formula & symmetry & system & functional & remark & result \\
\hline
β-Ga2O3 (C2/m) with H on 2.78% of the O sites (1.6×10²¹ cm⁻³) & - & periodic array of neutral dopants, site beside 3 Ga (1 of them tetrahedral), at the undoped r2SCAN lattice, site symmetry m, no spin-orbit coupling & TASK on r2SCAN geometries & not checked against measurements; another form is close in energy, and other methods may prefer it; the Fermi level is uncertain & Fermi level above the conduction band edge 0.984 eV \\
a-In–Ga–Zn–O with cation ratio In:Ga:Zn = 1:3:2 & - & O atom (bonded to 2 In and 2 Ga; 2.73 Å from the defect) at interstitial H (charge +1; as a hydroxyl; nearest metals Ga at 2.4 Å, Zn at 2.6 Å, In at 2.6 Å, Ga at 2.7 Å and Zn at 2.9 Å) & DFT (r2SCAN) & such values missed their lab check; a learned potential made the glass & quadrupole coupling C_Q of ¹⁷O 4.13 MHz; field-gradient asymmetry η 0.47 \\
reaction Br$_2$ + S(GeH$_3$)(GeH$_2$OH) → SBr(GeH$_3$) + GeH$_2$Br(OH) in aqueous solution & - & 1 M undissociated species in pure water, implicit solvent only & LC-ωPBE-D3(BJ)/SMD//B3LYP-D4 & checked against only a few measurements & Gibbs energy of reaction at 25 °C -71.2 kJ/mol \\
the reaction Ti(CH3)2* → Ti(CH3)* + CH3* on Al-terminated Al3Ti(110) & - & - & RPBE//rev-vdW-DF2 & - & activation barrier from the adsorbed reactant 0.95 eV \\
the gas-phase abstraction SiHCl3 + SiH3 → SiHCl2 + SiH3Cl & - & - & transition-state theory with Eckart tunneling on r2SCAN-D4//ωB97X-D3(BJ) & - & log10 of the rate constant in cm³ molecule⁻¹ s⁻¹ (100 °C, high-pressure limit) -22.9; log10 of the rate constant in cm³ molecule⁻¹ s⁻¹ (200 °C, high-pressure limit) -20.9; log10 of the rate constant in cm³ molecule⁻¹ s⁻¹ (300 °C, high-pressure limit) -19.5; log10 of the rate constant in cm³ molecule⁻¹ s⁻¹ (400 °C, high-pressure limit) -18.5 \\
Co(0001)-mediated cleavage BHN(C(CH$_3$)(NCH(CH$_3$)$_2$))(CH(CH$_3$)$_2$)_ads → iPr-amd_ads + BH_ads & - & iPr-amd: N,N'-diisopropylacetamidinate & harmonic transition-state theory on rev-vdW-DF2 & this method missed its lab check on barriers & log10 of the forward rate constant in s⁻¹ (200 °C) 0.4; log10 of the forward rate constant in s⁻¹ (300 °C) 2.6; log10 of the forward rate constant in s⁻¹ (400 °C) 4.1; log10 of the backward rate constant in s⁻¹ (300 °C, per site at unit coverages) 8.0 \\
titanium & P6$_3$/mmc, hexagonal & under (0001)[1-100] shear, all other stress components relaxed & RPBE & the same calculation in r2SCAN missed its lab check; in r2SCAN the structure is unstable, or nearly so, even before it's strained; sensitive to the electronic smearing; earlier instabilities weren't tested & ideal shear strength (first peak of the true stress) 5.45 GPa \\
germanium & - & Pb on a lattice site, neutral, defect concentration 1 × 10²⁰ cm⁻³ & PBEsol (partly with r2SCAN force constants) + T-matrix and Boltzmann transport & the same calculation in r2SCAN missed its lab check; the host's gap nearly or wholly closes in this functional & lattice thermal conductivity at 300 K (free paths limited by boundaries to 20 nm) 5.92 W/(m K); lattice thermal conductivity at 300 K (free paths limited by boundaries to 100 nm) 11.0 W/(m K); lattice thermal conductivity at 300 K (free paths limited by boundaries to 1000 nm) 17.5 W/(m K) \\
wurtzite-structure ZnO with 4.17% cation-site occupancy by gallium and 2.08% charge-compensating metal-site vacancies & - & no applied stress, one SQS realization with cell contents Zn$_{45}$Ga$_2$O$_{48}$, uniformly poled (one domain) & hybrid DFT (HSE06) & the same calculation in r2SCAN+rVV10 missed its lab check & piezoelectric constant d33 10.7 pm/V; piezoelectric constant d31 -5.4 pm/V; piezoelectric constant d15 -9.9 pm/V; piezoelectric constant d33,f of a clamped film (along c) 5.59 pm/V \\
short-circuited W(110)/Hf$_{0.5}$Zr$_{0.5}$O$_2$(001)/W(110) capacitor with a polar Pca2_1 film & - & 8 cation planes thick, ordered alloy, bcc W strained to fit the film, abrupt single-domain model, polarization counted from cubic fluorite, with 1/2 O added for each outermost cation at its top interface, polarized away from the top interface, at the interface that the polarization points toward & r2SCAN+rVV10 & not checked against measurements & areal density of contacts from the film's O to the electrode's W 8.8 per nm²; shortest length of contacts from the film's O to the electrode's W 2.02 Å; mean length of contacts from the film's O to the electrode's W 2.09 Å; areal density of contacts from the film's Zr to the electrode's W 15.1 per nm²; shortest length of contacts from the film's Zr to the electrode's W 2.82 Å; mean length of contacts from the film's Zr to the electrode's W 3.26 Å \\
the aqueous equilibrium [Sn(OH)4(H2O)2] + NH3 ⇌ [Sn(NH3)(OH)4(H2O)] + H2O & - & - & r2SCAN-D4/SMD//B3LYP-D4 with 12 explicit outer waters & not checked against measurements, and ωB97M-V/SMD's mean absolute error on binding constants is 1.8 log units & log10 of the equilibrium constant at 25 °C 4.7 \\
amorphous Al$_2$O$_3$ surface with an OH density of 7.2 nm⁻² & - & reaction [CH3O3S]* + Mo(CO)6 → [CH3O3S]Mo(CO)5* + CO at a full inhibitor layer of methanesulfonic acid (bound by MeSO3H + OH* → CH3SO3* + H2O; 3.6 per nm²), less one molecule per cell,, supercell area 1.11 nm², p$_{gas}$ = 10 Pa & transition-state theory on optB88-vdW//r2SCAN+rVV10 & not checked against measurements; one patch of a glass that a learned potential made; the slab has a lower form; with estimated vibrations & log10 of the net rate per site in s⁻¹, ignoring competing reactions (150 °C) -7.5; log10 of the net rate per site in s⁻¹, ignoring competing reactions (250 °C) -6.0; log10 of the net rate per site in s⁻¹, ignoring competing reactions (350 °C) -5.0 \\
alpha-quartz silicon(IV) oxide & - & N at an interstitial site & hybrid DFT (HSE06) & - & distance from the N atom to its nearest neighbour, O (charge +3) 1.07 Å; distance from the N atom to its nearest neighbour, O (charge +2) 1.12 Å; distance from the N atom to its nearest neighbour, O (charge +1) 1.20 Å; distance from the N atom to its nearest neighbour, O (charge 0) 1.30 Å; distance from the N atom to its nearest neighbour, O (charge -1) 1.43 Å; distance from the N atom to its nearest neighbour, Si (charge -3) 1.66 Å \\
free pair of neutral silicon and manganese atoms & - & head-on approach along the lowest potential curve found, at the stated c.m. energy & scalar-relativistic Hartree-Fock & not checked against measurements & distance of closest approach (at 1000 eV) 0.4474 Å; distance of closest approach (at 3000 eV) 0.2948 Å \\
gallium mononitride & - & Al–vacancy defect pair (Al$_\text{Ga}$–V$_\text{Ga}$), charge 0, spin 3/2, about Cs symmetry, nucleus: N with 3 Ga at 1.91 to 1.92 Å, 3.49 Å from the atom with the most spin & hybrid DFT (HSE06) & - & net p spin on the atom (in its PAW sphere) 0.449 electrons \\
unimolecular decomposition of WF$_5$Cl(g) to WF$_5$(g) and Cl(g) & - & - & CCSD(T)//ωB97X-D3(BJ) & not checked against measurements; some of this molecule's thresholds have a large triples correction & bond dissociation energy at 0 K 3.21 eV \\